With transition-state theory on HSE06-D3(BJ)//r2SCAN+rVV10, we obtain for the reaction O-GaEt2* + H2O → O-GaEt(OH)* + C2H6 (co-reactant's ligand exchange; following O-H* + GaEt3 → O-GaEt2* + C2H6; the grafted Ga is bonded to one O and one OH of the surface) on hydroxylated rutile SnO₂(110) (4.7 terminal OH nm⁻², 4.7 bridging OH nm⁻²) (1.29 nm² cell) (remark: r2SCAN+rVV10 missed its lab check on barriers; sensitive to the slab's thickness) a log10 r (r in s⁻¹ per free site), from the gas phase at 1 Torr and 100 °C of -5.2, a log10 r (r in s⁻¹ per free site), from the gas phase at 1 Torr and 200 °C of -3.7, a log10 r (r in s⁻¹ per free site), from the gas phase at 1 Torr and 300 °C of -2.7, a log10 r (r in s⁻¹ per free site), from the gas phase at 1 Torr and 400 °C of -2.0, a base-10 logarithm of the rate constant (s⁻¹) at 100 °C, with the adsorbed state as the initial state of -3.6 and a base-10 logarithm of the rate constant (s⁻¹) at 200 °C, with the adsorbed state as the initial state of -0.2.
With transition-state theory on rev-vdW-DF2//r2SCAN+rVV10, we obtain for the etch step (*C)3Si• + BCl3(g) → (*C)3SiCl + BCl2(g) (the dangling bond taking Cl from BCl3) on H/4H-SiC(0001) at a coverage of one H on every surface Si site (0.98 nm² cell) (remark: r2SCAN+rVV10 missed its lab check on barriers; on the hexagonally stacked one of this polytype's two terraces; semilocal DFT tends to lower or remove radicals' barriers) a log₁₀ of the barrier-crossing rate (s⁻¹ per free site) from the gas phase at 25 °C and 1 Torr of -2.8, a log₁₀ of the barrier-crossing rate (s⁻¹ per free site) from the gas phase at 250 °C and 1 Torr of -0.7, a log₁₀ of the barrier-crossing rate (s⁻¹ per free site) from the gas phase at 600 °C and 1 Torr of 0.6, a log10 of the forward rate constant (s⁻¹) at 25 °C, starting from the adsorbed reactant of 3.4, a log10 of the forward rate constant (s⁻¹) at 250 °C, starting from the adsorbed reactant of 7.2 and a log10 of the forward rate constant (s⁻¹) at 600 °C, starting from the adsorbed reactant of 9.3.
With transition-state theory on RPBE//r2SCAN+rVV10, we obtain for the etch step (*N)SiCl3 + Cl2(g) → *NCl + SiCl4(g) (Cl2 breaking the last Si-N back bond; once the site has reacted with 2 HCl) on β-Si₃N₄(0001) surface with 6.0 Cl atoms and 6.0 NH groups per nm² (1.50 nm² cell) (remark: r2SCAN+rVV10 missed its lab check on barriers; a lower path may exist; includes the strain of a crowded layer) a log₁₀ of the barrier-crossing rate (s⁻¹ per free site) from the gas phase at 25 °C and 1 Torr of -37.5, a log₁₀ of the barrier-crossing rate (s⁻¹ per free site) from the gas phase at 250 °C and 1 Torr of -20.4 and a log₁₀ of the barrier-crossing rate (s⁻¹ per free site) from the gas phase at 600 °C and 1 Torr of -11.2.
Calculations on the reaction InCH3(g) + H* → InH(CH3)* (insertion in a surface bond) at a surface N atom on H-precovered InN(0001̄) (H on three top atoms in four, 1.30 nm² cell) with transition-state theory on HSE06-D3(BJ)//r2SCAN+rVV10 (remark: not checked against measurements) yield a log10 r (r in s⁻¹ per free site), from the gas phase at 1 Torr and 400 °C of 0.8, a log10 r (r in s⁻¹ per free site), from the gas phase at 1 Torr and 550 °C of 1.2, a log10 r (r in s⁻¹ per free site), from the gas phase at 1 Torr and 700 °C of 1.4, a base-10 logarithm of the rate constant (s⁻¹) at 400 °C, with the adsorbed state as the initial state of 0.9, a base-10 logarithm of the rate constant (s⁻¹) at 550 °C, with the adsorbed state as the initial state of 3.2 and a base-10 logarithm of the rate constant (s⁻¹) at 700 °C, with the adsorbed state as the initial state of 4.7.
With transition-state theory on HSE06-D3(BJ)//r2SCAN+rVV10 with a ωB97M-V cluster correction, we obtain for the reaction O-WCl5* + NH3 → O-WCl4(NH2)* + HCl (co-reactant's ligand exchange; following O-H* + WCl6 → O-WCl5* + HCl; the grafted W is bonded to one O of the surface) on α-cristobalite SiO₂(101) surface with 4.9 single silanol groups/nm² (1.63 nm² cell) (remark: r2SCAN+rVV10 missed its lab check on barriers; this method's largest rise lies between other states) a log10 of the barrier-crossing rate in s⁻¹ per vacant site from the gas phase at 100 °C and 1 Torr of -3.1, a log10 of the barrier-crossing rate in s⁻¹ per vacant site from the gas phase at 200 °C and 1 Torr of -1.9, a log10 of the barrier-crossing rate in s⁻¹ per vacant site from the gas phase at 300 °C and 1 Torr of -1.1, a log10 of the barrier-crossing rate in s⁻¹ per vacant site from the gas phase at 400 °C and 1 Torr of -0.5, a log_10 k(100 °C) for barrier crossing by the adsorbed reactant (k in s⁻¹) of -0.7 and a log_10 k(200 °C) for barrier crossing by the adsorbed reactant (k in s⁻¹) of 2.1.
With transition-state theory on HSE06-D3(BJ)//r2SCAN+rVV10, we obtain for the etch step (*Si)2(*SiH)Si• + SF6(g) → (*Si)2(*SiH)SiF + SF5(g) (the dangling bond taking F from SF6) on (100) silicon with a 2×1 dimer reconstruction and every dimer atom singly H-terminated (1.18 nm² cell) (remark: this method missed its lab check on barriers; semilocal DFT tends to lower or remove radicals' barriers) a log₁₀ of the barrier-crossing rate (s⁻¹ per free site) from the gas phase at 25 °C and 1 Torr of -2.5, a log₁₀ of the barrier-crossing rate (s⁻¹ per free site) from the gas phase at 250 °C and 1 Torr of 0.2, a log₁₀ of the barrier-crossing rate (s⁻¹ per free site) from the gas phase at 600 °C and 1 Torr of 1.9, a log10 of the forward rate constant (s⁻¹) at 25 °C, starting from the adsorbed reactant of 4.4, a log10 of the forward rate constant (s⁻¹) at 250 °C, starting from the adsorbed reactant of 8.3 and a log10 of the forward rate constant (s⁻¹) at 600 °C, starting from the adsorbed reactant of 10.5.
With transition-state theory on RPBE//r2SCAN+rVV10, we obtain for the etch step CH2F2(g) → CH2F (on 1 O) + F (on 2 In) (CH2F2 breaking its C-F bond) on bare bixbyite In₂O₃(111) slab (1.78 nm² cell) (remark: not checked against measurements) a log₁₀ of the barrier-crossing rate (s⁻¹ per free site) from the gas phase at 25 °C and 1 Torr of -24.5, a log₁₀ of the barrier-crossing rate (s⁻¹ per free site) from the gas phase at 250 °C and 1 Torr of -13.0 and a log₁₀ of the barrier-crossing rate (s⁻¹ per free site) from the gas phase at 600 °C and 1 Torr of -6.7.
With transition-state theory on RPBE//r2SCAN+rVV10, we obtain for the reaction SnH4(g) → SnH3* + H* (dissociative adsorption; SnH3 goes to the Ge atom and H to the Sn atom) at neighbouring atoms of two dimers in one row (bare Ge and bare Sn) on clean Ge(001)-2×1 (2.56 nm² cell) (remark: r2SCAN+rVV10 missed its lab check on barriers; a barrierless path may exist; a lower path may exist; may be too high, as neighbouring dimers tilt alike at a saddle) a log10 r (r in s⁻¹ per free site), from the gas phase at 1 Torr and 300 °C of -6.1, a log10 r (r in s⁻¹ per free site), from the gas phase at 1 Torr and 400 °C of -4.8 and a log10 r (r in s⁻¹ per free site), from the gas phase at 1 Torr and 500 °C of -3.8.
Calculations on the etch step (*Ge)(*GeF)2GeF + HCl(g) → (*Ge)(*GeF)GeClF + *GeHF (HCl breaking the Ge-Ge chain bond) on F-terminated Ge(110) (one F per surface Ge atom) (1.36 nm² cell) with transition-state theory on HSE06-D3(BJ)//r2SCAN+rVV10 (remark: r2SCAN+rVV10 missed its lab check on barriers) yield a log₁₀ of the barrier-crossing rate (s⁻¹ per free site) from the gas phase at 25 °C and 1 Torr of -25.2, a log₁₀ of the barrier-crossing rate (s⁻¹ per free site) from the gas phase at 250 °C and 1 Torr of -13.2, a log₁₀ of the barrier-crossing rate (s⁻¹ per free site) from the gas phase at 600 °C and 1 Torr of -6.7, a log10 of the forward rate constant (s⁻¹) at 25 °C, starting from the adsorbed reactant of -19.5, a log10 of the forward rate constant (s⁻¹) at 250 °C, starting from the adsorbed reactant of -6.0 and a log10 of the forward rate constant (s⁻¹) at 600 °C, starting from the adsorbed reactant of 1.3.
Calculations on the ligand transfer F* + GeCl4 → Cl* + GeFCl3, which hands Cl to a top Hf atom (originally bonded to 5 F and 1 O) on a-HfO₂ with 6.7 F/nm² (1.19 nm² cell) with transition-state theory on rev-vdW-DF2//r2SCAN+rVV10 (remark: r2SCAN+rVV10 missed its lab check on barriers; one patch of a glass that a learned potential made; the barrier may be largely the molecule's release from another site; the products lie above the transition state; the surface is metastable, as it has a lower form) yield a log10 r (r in s⁻¹ per free site) from the gas phase at 1 Torr, 150 °C of -4.0, a log10 r (r in s⁻¹ per free site) from the gas phase at 1 Torr, 250 °C of -3.2, a log10 r (r in s⁻¹ per free site) from the gas phase at 1 Torr, 350 °C of -2.6, a base-10 logarithm of the forward rate constant in s⁻¹ at 150 °C, with the adsorbed state as the initial state of 1.6, a base-10 logarithm of the forward rate constant in s⁻¹ at 250 °C, with the adsorbed state as the initial state of 3.5 and a base-10 logarithm of the forward rate constant in s⁻¹ at 350 °C, with the adsorbed state as the initial state of 4.8.
With transition-state theory on r2SCAN+rVV10, we obtain for the reaction OH* + EtOH → OEt* + H2O (surface group's replacement) on hydroxylated (001) surface of anatase TiO₂, bearing 4.7 terminal OH groups per square nanometre (1.28 nm² cell) (remark: not checked against measurements; the products lie above the transition state) a log10 r (r in s⁻¹ per free site), from the gas phase at 1 Torr and 400 °C of 4.4, a base-10 logarithm of the rate constant (s⁻¹) at 100 °C, with the adsorbed state as the initial state of 8.8, a base-10 logarithm of the rate constant (s⁻¹) at 200 °C, with the adsorbed state as the initial state of 9.7, a base-10 logarithm of the rate constant (s⁻¹) at 300 °C, with the adsorbed state as the initial state of 10.2 and a base-10 logarithm of the rate constant (s⁻¹) at 400 °C, with the adsorbed state as the initial state of 10.6.
Calculations on the reaction O-InMe(dmp)* + H2O → O-In(OH)(dmp)* + CH4 (co-reactant's ligand exchange; following O-H* + InMe2(dmp) → O-InMe(dmp)* + CH4; the grafted In is bonded to two OH of the surface; dmp = 3-dimethylaminopropyl) on hydroxylated beta-Ga₂O₃ (010) surface with 5.8 terminal and 5.8 bridging OH groups per square nanometre (1.37 nm² cell) with transition-state theory on r2SCAN+rVV10 (remark: this method missed its lab check on barriers; a higher saddle may lie on the way; the barrier may be largely the molecule's release from another site) yield a log10 r (r in s⁻¹ per free site), from the gas phase at 1 Torr and 200 °C of -3.3, a log10 r (r in s⁻¹ per free site), from the gas phase at 1 Torr and 300 °C of -2.5, a log10 r (r in s⁻¹ per free site), from the gas phase at 1 Torr and 400 °C of -2.0, a base-10 logarithm of the rate constant (s⁻¹) at 100 °C, with the adsorbed state as the initial state of -4.5, a base-10 logarithm of the rate constant (s⁻¹) at 200 °C, with the adsorbed state as the initial state of -1.0 and a base-10 logarithm of the rate constant (s⁻¹) at 300 °C, with the adsorbed state as the initial state of 1.2.
With transition-state theory on r2SCAN+rVV10, we obtain for the reaction Al(CH3)3(g) + NH2* → NH(Al(CH3)2)* + CH4(g) (exchange with a surface group; the two bonds swap partners) at a surface Al atom on otherwise adsorbate-free AlN(101̄0) surface (a neighbouring N bears H, 1.23 nm² cell) (remark: not checked against measurements) a log10 r (r in s⁻¹ per free site), from the gas phase at 1 Torr and 1100 °C of 1.2, a log10 r (r in s⁻¹ per free site), from the gas phase at 1 Torr and 1350 °C of 0.9, a log10 r (r in s⁻¹ per free site), from the gas phase at 1 Torr and 1600 °C of 0.7, a base-10 logarithm of the rate constant (s⁻¹) at 1100 °C, with the adsorbed state as the initial state of 7.6, a base-10 logarithm of the rate constant (s⁻¹) at 1350 °C, with the adsorbed state as the initial state of 8.5 and a base-10 logarithm of the rate constant (s⁻¹) at 1600 °C, with the adsorbed state as the initial state of 9.1.
Calculations on the etch step *Ga + *AsH2 + HBr(g) → *Ga-Br + AsH3(g) (HBr turning AsH2 into AsH3, with its Br going to Ga; once the site has reacted with 2 HBr) on bare In0.5Ga0.5As(110) (1.46 nm² cell) with transition-state theory on HSE06-D3(BJ)//r2SCAN+rVV10 (remark: not checked against measurements; a lower path may exist; the alloy is an ordered stand-in) yield a log₁₀ of the barrier-crossing rate (s⁻¹ per free site) from the gas phase at 25 °C and 1 Torr of 2.7, a log₁₀ of the barrier-crossing rate (s⁻¹ per free site) from the gas phase at 250 °C and 1 Torr of 2.7, a log₁₀ of the barrier-crossing rate (s⁻¹ per free site) from the gas phase at 600 °C and 1 Torr of 2.8, a log10 of the barrier-crossing rate constant in s⁻¹ from the path's initial state at 25 °C of -0.8, a log10 of the barrier-crossing rate constant in s⁻¹ from the path's initial state at 250 °C of 5.2 and a log10 of the barrier-crossing rate constant in s⁻¹ from the path's initial state at 600 °C of 8.4.
Calculations on the reaction N2H4 → NH2* + NH2* (dissociative adsorption) on adsorbate-free Cu(111) (0.88 nm² cell) with transition-state theory on rev-vdW-DF2//r2SCAN+rVV10 (remark: r2SCAN+rVV10 missed its lab check on barriers) yield a log10 r (r in s⁻¹ per free site), from the gas phase at 1 Torr and 100 °C of 1.8, a log10 r (r in s⁻¹ per free site), from the gas phase at 1 Torr and 200 °C of 1.9, a log10 r (r in s⁻¹ per free site), from the gas phase at 1 Torr and 300 °C of 2.0, a log10 r (r in s⁻¹ per free site), from the gas phase at 1 Torr and 400 °C of 2.1, a base-10 logarithm of the rate constant (s⁻¹) at 100 °C, with the adsorbed state as the initial state of 4.1 and a base-10 logarithm of the rate constant (s⁻¹) at 200 °C, with the adsorbed state as the initial state of 6.1.
Calculations on the ligand transfer O* + SOCl2 → O-SOCl* + Cl*, which hands Cl to a top Sc atom (originally bonded to 5 O) on clean (111) surface of bixbyite Sc₂O₃ (1.67 nm² cell) with transition-state theory on rev-vdW-DF2//r2SCAN+rVV10 (remark: not checked against measurements; the ligand ends on another atom) yield a log10 r (r in s⁻¹ per free site) from the gas phase at 1 Torr, 150 °C of 3.0, a log10 r (r in s⁻¹ per free site) from the gas phase at 1 Torr, 250 °C of 2.5, a log10 r (r in s⁻¹ per free site) from the gas phase at 1 Torr, 350 °C of 2.2, a base-10 logarithm of the forward rate constant in s⁻¹ at 150 °C, with the adsorbed state as the initial state of 5.5, a base-10 logarithm of the forward rate constant in s⁻¹ at 250 °C, with the adsorbed state as the initial state of 6.9 and a base-10 logarithm of the forward rate constant in s⁻¹ at 350 °C, with the adsorbed state as the initial state of 7.8.
Calculations on the etch step H2O2(g) → H2O (near the surface, with no covalent bond to it) + O (on a further C and a further H), with the surface's C-H parted (the first reaction of H2O2 near the C-C back bond of (*C)2(*CH)CH) on diamond(100)-2×1 with two H per surface dimer, one on each atom (1.01 nm² cell) with transition-state theory on RPBE//r2SCAN+rVV10 (remark: r2SCAN+rVV10 missed its lab check on barriers; another bond may react more easily; its electronic state is in doubt) yield a log10 r (r in s⁻¹ per free site) from the gas phase at 1 Torr, 25 °C of -21.5, a log10 r (r in s⁻¹ per free site) from the gas phase at 1 Torr, 250 °C of -11.0 and a log10 r (r in s⁻¹ per free site) from the gas phase at 1 Torr, 600 °C of -5.2.
Calculations on the reaction Si2H6(g) → Si2H5* + H* (dissociative adsorption; Si2H5 goes to the Ge atom and H to the B atom) at the two atoms of one dimer (bare Ge and bare B) on clean Ge(001)-2x1 (2.56 nm² cell) with transition-state theory on rev-vdW-DF2//r2SCAN+rVV10 (remark: r2SCAN+rVV10 missed its lab check on barriers; a barrierless path may exist; one fragment hasn't reached its own site) yield a log10 r (r in s⁻¹ per free site), from the gas phase at 1 Torr and 300 °C of 3.7, a log10 r (r in s⁻¹ per free site), from the gas phase at 1 Torr and 400 °C of 3.5, a log10 r (r in s⁻¹ per free site), from the gas phase at 1 Torr and 500 °C of 3.3, a base-10 logarithm of the rate constant (s⁻¹) at 300 °C, with the adsorbed state as the initial state of 11.3, a base-10 logarithm of the rate constant (s⁻¹) at 400 °C, with the adsorbed state as the initial state of 11.5 and a base-10 logarithm of the rate constant (s⁻¹) at 500 °C, with the adsorbed state as the initial state of 11.7.
With transition-state theory on HSE06-D3(BJ)//r2SCAN+rVV10 with a ωB97M-V cluster correction, we obtain for the etch step (*Ge)2SiCl2 + H(g) → (*Ge)SiHCl2 + *Ge• (H• breaking the Si-Ge back bond, from the Si side; once the site has reacted with 1 Cl2) on Si₀.₅Ge₀.₅(100)(2×1) with two Cl per dimer (one on each atom) (at a site with one Si that starts bonded to Cl at 2.03, Cl at 2.09, Ge at 2.37 and Ge at 2.43 Å, whose 2.43 Å bond breaks, 1.22 nm² cell) (remark: r2SCAN+rVV10 missed its lab check on barriers; a lower path may exist; for an etchant aimed at that atom, though a free one may go elsewhere; includes the strain of a crowded layer; one random arrangement of the alloy; semilocal DFT tends to lower or remove radicals' barriers; the saddle may be that of another motion) a log₁₀ of the barrier-crossing rate (s⁻¹ per free site) from the gas phase at 25 °C and 1 Torr of 2.4, a log₁₀ of the barrier-crossing rate (s⁻¹ per free site) from the gas phase at 250 °C and 1 Torr of 3.6 and a log₁₀ of the barrier-crossing rate (s⁻¹ per free site) from the gas phase at 600 °C and 1 Torr of 4.2.
With transition-state theory on ωB97M-V//r2SCAN+rVV10, we obtain for the reaction S-H* + Si2Cl6 → S-Si(SiCl3)Cl2* + HCl (first ligand exchange; SiCl3 = trichlorosilyl) on zinc-blende ZnS(110) with 1 ML H₂S relative to surface Zn, 1/3 ML of it dissociated into SH and H (1.22 nm² cell) (remark: r2SCAN+rVV10 missed its lab check on barriers; the reference surface relaxed to a lower form) a log10 r (r in s⁻¹ per free site), from the gas phase at 1 Torr and 100 °C of -2.7, a log10 r (r in s⁻¹ per free site), from the gas phase at 1 Torr and 200 °C of -2.3, a log10 r (r in s⁻¹ per free site), from the gas phase at 1 Torr and 300 °C of -2.0, a log10 r (r in s⁻¹ per free site), from the gas phase at 1 Torr and 400 °C of -1.8, a base-10 logarithm of the rate constant (s⁻¹) at 100 °C, with the adsorbed state as the initial state of 2.4 and a base-10 logarithm of the rate constant (s⁻¹) at 200 °C, with the adsorbed state as the initial state of 4.3.